r2SCAN ΔSCF on r2SCAN+rVV10 geometries predicts that a surface Zn atom (bonded to 3 O, and to N of the adsorbate; 1.1 Å below the adsorbate-free surface's top heavy atom) beside the adsorbed product of the step O-In(NMe2)2* + H2O → O-In(NMe2)(OH)* + HNMe2 (earlier: In(NMe2)3 monomer binds at O-H and loses NMe2 as HNMe2) on hydroxylated wurtzite ZnO(0001) (5.6 bridging OH/nm²) (at a coverage of 0.92/nm²) (remark: its lab check passed, but had no case like this; the slab has an unscreened polarization field; the slab's own field lowers the top's lines by roughly 0.2 eV against the substrate's; its calibration, in a metal, may not carry over; the product may have lower forms) has a Zn 2p3/2 core-level binding energy (CLBE, from the surface's pre-adsorption vacuum level, aligned to one measured peak) of 1024.31 eV.